## 3-atom tungsten cluster supported on monolayer SnS2 in the 1T phase, lowest-energy structure found, surface reactions included
rev-vdW-DF2 results
remark: the same calculation in r2SCAN+rVV10 missed its lab check; it reacts with the surface, and a lower structure may well be missing
average adatom–adatom binding energy per atom of the cluster, isolated-adatom reference (positive = attractive): 0.72 eV
ΔE per atom relative to bulk metal: 0.61 eV
binding energy per atom relative to free atoms (positive = bound): 8.12 eV